Calculated properties

Formula	Case	Theory	Remark	Result
TiN(111) + 1 ML O (next-layer N sites) + 1/3 ML H (on O)	reaction O-H* + Hf(MeCp)2Me(OMe) → O-Hf(MeCp)2Me* + MeOH (Hf(MeCp)2Me(OMe) = methoxo(methyl)bis(methylcyclopentadienyl)hafnium), 1.62 nm² cell, gas at 10 Pa	transition-state theory on optB88-vdW//r2SCAN+rVV10	r2SCAN+rVV10 missed its lab check on sticking probabilities; the saddle may be that of another motion; with estimated vibrations	common logarithm of the net per-site reaction rate in s⁻¹ at 150 °C, competition from other reactions ignored -9.7; common logarithm of the net per-site reaction rate in s⁻¹ at 250 °C, competition from other reactions ignored -8.4; common logarithm of the net per-site reaction rate in s⁻¹ at 350 °C, competition from other reactions ignored -7.6; common logarithm of the net per-site reaction rate in s⁻¹ at 450 °C, competition from other reactions ignored -7.0
amorphous MoO₃ slab with a surface OH density of 4.1 per nm², modeling the native oxide on molybdenum	reaction [C5H4N]H* + HfCl4 → [C5H4N]HfCl3* + HCl at a full inhibitor layer of pyridine (bound by pyridine → C5H4N* + H*; 2.0 per nm²), 1.46 nm² cell, gas at 10 Pa	transition-state theory on optB88-vdW//r2SCAN+rVV10	not checked against measurements; a structure isn't fully relaxed; from a constrained structure, not a true saddle; its electronic state is in doubt; one patch of a glass that a learned potential made; with estimated vibrations	common logarithm of the net per-site reaction rate in s⁻¹ at 150 °C, competition from other reactions ignored -10.8; common logarithm of the net per-site reaction rate in s⁻¹ at 250 °C, competition from other reactions ignored -6.1; common logarithm of the net per-site reaction rate in s⁻¹ at 350 °C, competition from other reactions ignored -2.9
a-SiO₂ with an OH site density of 4.1 sites/nm²	reaction O-H* + Ru(EtCp)2 → O-Ru(EtCp)* + EtCpH (Ru(EtCp)2 = bis(ethylcyclopentadienyl)ruthenium) at a full inhibitor layer of 2,2,6,6-tetramethyl-3,5-heptanedione (enol) (bound by Hthd + OH* → C11H19O2* + H2O; 1.4 per nm²), less one molecule per cell,, 1.45 nm² cell, gas at 10 Pa	transition-state theory on rev-vdW-DF2//r2SCAN+rVV10	not checked against measurements; one patch of a glass that a learned potential made; the product can fall back, so it assumes a further step that takes 1 s; the slab has a lower form; with estimated vibrations	common logarithm of the net per-site reaction rate in s⁻¹ at 350 °C, competition from other reactions ignored -10.4
Mo (110), bare	reaction [C4H9S]* + InMe3 → Me* + [C4H9S]InMe2* (InMe3 = trimethylindium) at a full inhibitor layer of butanethiol (bound by BuSH → C4H9S* + ½ H2; 5.9 per nm²), less one molecule per cell,, 1.54 nm² cell, gas at 10 Pa	transition-state theory on rev-vdW-DF2//r2SCAN+rVV10	not checked against measurements; from a constrained structure, not a true saddle; other bonds change too; the product can fall back, so it assumes a further step that takes 1 s; the separated products may be too high; the top may be a constrained point on the way into the layer; with estimated vibrations	common logarithm of the net per-site reaction rate in s⁻¹ at 150 °C, competition from other reactions ignored -7.5
W (110), bare	reaction [C4H10O3Si]H* + Hf(NMe2)4 → [C4H10O3Si]Hf(NMe2)3* + HNMe2 (Hf(NMe2)4 = tetrakis(dimethylamido)hafnium) at a full inhibitor layer of butyltrihydroxysilane (bound by Si(nBu)(OH)3 → SiC4H11O3* + ½ H2; 5.4 per nm²), less one molecule per cell,, 1.48 nm² cell, gas at 10 Pa	transition-state theory on rev-vdW-DF2//r2SCAN+rVV10	not checked against measurements; the reference layer relaxed to a lower form; with estimated vibrations	common logarithm of the net per-site reaction rate in s⁻¹ at 150 °C, competition from other reactions ignored -17.8; common logarithm of the net per-site reaction rate in s⁻¹ at 250 °C, competition from other reactions ignored -15.7; common logarithm of the net per-site reaction rate in s⁻¹ at 350 °C, competition from other reactions ignored -14.3
Ru (0001), bare	reaction [C8H17O3P]H* + Hf(NMe2)4 → [C8H17O3P]Hf(NMe2)3* + HNMe2 (Hf(NMe2)4 = tetrakis(dimethylamido)hafnium) at a full inhibitor layer of octylphosphonic acid (bound by OctPO3H2 → PC8H18O3* + ½ H2; 5.7 per nm²), less one molecule per cell,, 1.57 nm² cell, gas at 10 Pa	transition-state theory on rev-vdW-DF2//r2SCAN+rVV10	not checked against measurements; a lower path may exist; from a constrained structure, not a true saddle; the final products' energy is unknown; the reference layer relaxed to a lower form; with estimated vibrations	common logarithm of the net per-site reaction rate in s⁻¹ at 150 °C, competition from other reactions ignored -70.8; common logarithm of the net per-site reaction rate in s⁻¹ at 250 °C, competition from other reactions ignored -58.5; common logarithm of the net per-site reaction rate in s⁻¹ at 350 °C, competition from other reactions ignored -50.2
aminated m-HfO₂(001) slab carrying bridge-bonded NH₂ (3.8 nm⁻²) and bridge-bonded OH (3.8 nm⁻²)	reaction N-H* + RuO4 → N-RuO3(OH)* (with one of the surface's N pulled off it and onto the Ru in the product's settled form), 1.06 nm² cell, gas at 10 Pa	transition-state theory on optB88-vdW//r2SCAN+rVV10	r2SCAN+rVV10 missed its lab check on sticking probabilities; includes a rearrangement of the surface; the product can fall back, so it assumes a further step that takes 1 s; the slab has a lower form	common logarithm of the net per-site reaction rate in s⁻¹ at 150 °C, competition from other reactions ignored -7.0; common logarithm of the net per-site reaction rate in s⁻¹ at 250 °C, competition from other reactions ignored -5.6; common logarithm of the net per-site reaction rate in s⁻¹ at 350 °C, competition from other reactions ignored -5.6; common logarithm of the net per-site reaction rate in s⁻¹ at 450 °C, competition from other reactions ignored -6.5
Pt (111), bare	reaction [C2H3O2]* + Hf(NMe2)4 → NMe2* + [C2H3O2]Hf(NMe2)3* (Hf(NMe2)4 = tetrakis(dimethylamido)hafnium) at a full inhibitor layer of acetic acid (bound by AcOH → C2H3O2* + ½ H2; 7.2 per nm²), 1.67 nm² cell, gas at 10 Pa	transition-state theory on optB88-vdW//r2SCAN+rVV10	not checked against measurements; a structure isn't fully relaxed; from a constrained structure, not a true saddle; the final products' energy is unknown; with estimated vibrations	common logarithm of the net per-site reaction rate in s⁻¹ at 150 °C, competition from other reactions ignored -36.0; common logarithm of the net per-site reaction rate in s⁻¹ at 250 °C, competition from other reactions ignored -30.3; common logarithm of the net per-site reaction rate in s⁻¹ at 350 °C, competition from other reactions ignored -26.4
hydroxylated hexagonal La₂O₃(0001) (10.0 OH/nm²)	reaction Ru(tmm)(CO)3 → Ru(tmm)(CO)2* + CO (Ru(tmm)(CO)3 = tricarbonyl(trimethylenemethane)ruthenium) at a full inhibitor layer of butanethiol (bound by BuSH + OH* → C4H9S* + H2O; 5.8 per nm²), less one molecule per cell,, 1.20 nm² cell, gas at 10 Pa	transition-state theory on optB88-vdW//r2SCAN+rVV10	not checked against measurements; from a constrained structure, not a true saddle; the final products' energy is unknown; the slab has a lower form; the surface has many forms, and lower ones may exist; with estimated vibrations	common logarithm of the net per-site reaction rate in s⁻¹ at 150 °C, competition from other reactions ignored -38.2; common logarithm of the net per-site reaction rate in s⁻¹ at 250 °C, competition from other reactions ignored -31.2; common logarithm of the net per-site reaction rate in s⁻¹ at 350 °C, competition from other reactions ignored -26.4
amorphous Si3N4 with 4.3 NH2 and 4.3 NH per nm²	reaction N-H* + MoCp2H2 → N-MoH(C5H5)2* + H2 (MoCp2H2 = bis(cyclopentadienyl)dihydridomolybdenum) at a full inhibitor layer of acetic acid (bound by AcOH + NH2* → C2H3O2* + NH3; 4.3 per nm²), 1.16 nm² cell, gas at 10 Pa	transition-state theory on r2SCAN+rVV10	not checked against measurements; a spectator ligand has slipped on or left its metal; an unconfirmed saddle; its edge-sharing tetrahedra may be unusually reactive; one patch of a glass that a learned potential made; the separated products may be too high; the slab has a lower form; with estimated vibrations	common logarithm of the net per-site reaction rate in s⁻¹ at 150 °C, competition from other reactions ignored -29.1; common logarithm of the net per-site reaction rate in s⁻¹ at 250 °C, competition from other reactions ignored -23.9; common logarithm of the net per-site reaction rate in s⁻¹ at 350 °C, competition from other reactions ignored -20.3
Ir (111), bare	reaction HfCl4 → HfCl3* + Cl* at a full inhibitor layer of (dimethylamino)trimethylsilane (bound by SiMe3(NMe2) → SiC5H14N* + ½ H2; 1.9 per nm²), less one molecule per cell,, 1.59 nm² cell, gas at 10 Pa	transition-state theory on optB88-vdW//r2SCAN+rVV10	not checked against measurements; the product can fall back, so it assumes a further step that takes 1 s; with estimated vibrations	common logarithm of the net per-site reaction rate in s⁻¹ at 150 °C, competition from other reactions ignored -2.8; common logarithm of the net per-site reaction rate in s⁻¹ at 250 °C, competition from other reactions ignored -2.2; common logarithm of the net per-site reaction rate in s⁻¹ at 350 °C, competition from other reactions ignored -1.7
Si0.5Ge0.5(100)-(2×1), with one H on each dimer atom	reaction Ge-H* + Si3H8 → Ge-SiH2(SiH3)* + SiH4, 1.22 nm² cell, gas at 10 Pa	transition-state theory on rev-vdW-DF2//r2SCAN+rVV10	this method missed its lab check on sticking probabilities; one random arrangement of the alloy; with estimated vibrations	common logarithm of the net per-site reaction rate in s⁻¹ at 150 °C, competition from other reactions ignored -17.4; common logarithm of the net per-site reaction rate in s⁻¹ at 250 °C, competition from other reactions ignored -14.1; common logarithm of the net per-site reaction rate in s⁻¹ at 350 °C, competition from other reactions ignored -11.9; common logarithm of the net per-site reaction rate in s⁻¹ at 450 °C, competition from other reactions ignored -10.3
(0001) surface of wurtzite CoO bearing 5.7 bridging OH groups per square nanometre, representing cobalt native oxide	reaction Ru(tmm)(CO)3 → C7H5O3Ru* + H* (by C-H scission, and then H2O leaves to the gas; Ru(tmm)(CO)3 = tricarbonyl(trimethylenemethane)ruthenium) at a full inhibitor layer of butylphosphonic acid (bound by BuPO3H2 → PC4H10O3* + H*; 2.8 per nm²), 1.40 nm² cell, gas at 10 Pa	transition-state theory on r2SCAN+rVV10	not checked against measurements; from a constrained structure, not a true saddle; the highest top is that of the by-product's leaving; with estimated vibrations	common logarithm of the net per-site reaction rate in s⁻¹ at 150 °C, competition from other reactions ignored -32.7; common logarithm of the net per-site reaction rate in s⁻¹ at 250 °C, competition from other reactions ignored -26.6; common logarithm of the net per-site reaction rate in s⁻¹ at 350 °C, competition from other reactions ignored -22.4
Cu (111), bare	reaction HfCp(NMe2)3 → Hf(C5H5)(NMe2)2* + NMe2* (HfCp(NMe2)3 = (cyclopentadienyl)tris(dimethylamido)hafnium) at a full inhibitor layer of butanoic acid (bound by nPrCOOH → C4H7O2* + ½ H2; 6.1 per nm²), less one molecule per cell,, 1.48 nm² cell, gas at 10 Pa	transition-state theory on rev-vdW-DF2//r2SCAN+rVV10	not checked against measurements; a higher saddle may lie on the way; a surface atom is drawn up, over an unknown barrier; an unconfirmed saddle; the product can fall back, so it assumes a further step that takes 1 s; with estimated vibrations	common logarithm of the net per-site reaction rate in s⁻¹ at 150 °C, competition from other reactions ignored -48.1; common logarithm of the net per-site reaction rate in s⁻¹ at 250 °C, competition from other reactions ignored -42.2; common logarithm of the net per-site reaction rate in s⁻¹ at 350 °C, competition from other reactions ignored -38.2
Cu2O(100) with 5.6 bridging OH per nm² (a model of copper's native oxide), carrying the product of Ru(C6H6)(chd) → C12H13Ru* + H* (by C-H scission, and then H2O leaves to the gas, taking the surface's OH with it)	reaction Ru(chd)(C6H5)* + H2 → RuH(C6H5)(chd·H)*, 1.43 nm² cell, gas at 10 Pa	transition-state theory on r2SCAN+rVV10	not checked against measurements; a barrierless path may exist; a lower path may exist; the precursor's own reaction is doubtful; the product can fall back, so it assumes a further step that takes 1 s; with estimated vibrations	common logarithm of the net per-site reaction rate in s⁻¹ at 150 °C, competition from other reactions ignored -15.5; common logarithm of the net per-site reaction rate in s⁻¹ at 250 °C, competition from other reactions ignored -11.8; common logarithm of the net per-site reaction rate in s⁻¹ at 350 °C, competition from other reactions ignored -9.3; common logarithm of the net per-site reaction rate in s⁻¹ at 450 °C, competition from other reactions ignored -8.2
Si(100)-(2×1):Cl with one Cl per dimer atom	reaction Hf(MeCp)2Me(OMe) → HfC13H17O(Cl)* + CH3* (in which the surface's Si-Cl bond parts, with what it took from the surface in brackets; Hf(MeCp)2Me(OMe) = methoxo(methyl)bis(methylcyclopentadienyl)hafnium), 1.18 nm² cell, gas at 10 Pa	transition-state theory on HSE06-D3(BJ)//r2SCAN+rVV10	r2SCAN+rVV10 missed its lab check on sticking probabilities; a product has no bond to the surface, and might desorb; with estimated vibrations	common logarithm of the net per-site reaction rate in s⁻¹ at 150 °C, competition from other reactions ignored -17.3; common logarithm of the net per-site reaction rate in s⁻¹ at 250 °C, competition from other reactions ignored -14.6; common logarithm of the net per-site reaction rate in s⁻¹ at 350 °C, competition from other reactions ignored -12.7; common logarithm of the net per-site reaction rate in s⁻¹ at 450 °C, competition from other reactions ignored -11.3
Rh (111), bare	reaction MoO2Cl2 → MoO2Cl* + Cl*, 0.99 nm² cell, gas at 10 Pa	transition-state theory on r2SCAN+rVV10	this method missed its lab check on sticking probabilities; an upper limit; no saddle was found; r2SCAN+rVV10's magnetism here may be an artefact	common logarithm of the net per-site reaction rate in s⁻¹ at 150 °C, competition from other reactions ignored 4.3; common logarithm of the net per-site reaction rate in s⁻¹ at 250 °C, competition from other reactions ignored 4.2; common logarithm of the net per-site reaction rate in s⁻¹ at 350 °C, competition from other reactions ignored 4.2; common logarithm of the net per-site reaction rate in s⁻¹ at 450 °C, competition from other reactions ignored 4.1
hydroxylated wurtzite ZnO(0001), with 5.6 bridging OH per nm²	reaction MoCl5 → MoCl4* + Cl* at a full inhibitor layer of aniline (bound by aniline + OH* → C6H6N* + H2O; 4.9 per nm²), 1.44 nm² cell, gas at 10 Pa	transition-state theory on HSE06-D3(BJ)//r2SCAN+rVV10	not checked against measurements; a structure isn't fully relaxed; from a constrained structure, not a true saddle; the adsorbed precursor is ionized, so this holds only at about one per cell; the final products' energy is unknown; the polar slab has an unscreened field; with estimated vibrations	common logarithm of the net per-site reaction rate in s⁻¹ at 250 °C, competition from other reactions ignored -63.4; common logarithm of the net per-site reaction rate in s⁻¹ at 400 °C, competition from other reactions ignored -49.4; common logarithm of the net per-site reaction rate in s⁻¹ at 550 °C, competition from other reactions ignored -40.5
disordered RuO2 layer on Ru(0001), with 3.8 OH per nm² (a model of ruthenium's native oxide)	reaction O-H* + Ru(EtCp)2 → O-Ru(EtCp)* + EtCpH (Ru(EtCp)2 = bis(ethylcyclopentadienyl)ruthenium) at a full inhibitor layer of bis(dimethylamino)dimethylsilane (bound by SiMe2(NMe2)2 + H* → SiC4H12N* + C2H7N; 1.9 per nm²), 1.57 nm² cell, gas at 10 Pa	transition-state theory on r2SCAN+rVV10	not checked against measurements; a spectator ligand has slipped on or left its metal; one patch of a glass that a learned potential made; with estimated vibrations	common logarithm of the net per-site reaction rate in s⁻¹ at 150 °C, competition from other reactions ignored -23.5; common logarithm of the net per-site reaction rate in s⁻¹ at 250 °C, competition from other reactions ignored -19.4; common logarithm of the net per-site reaction rate in s⁻¹ at 350 °C, competition from other reactions ignored -16.5